Computed values

Tl2CaTe4 in #66 / PET-OMAD-S (machine-learned potential) (remark: without LO-TO splitting) / highest phonon wavenumber at q = 0 (without LO–TO splitting): 169 cm⁻¹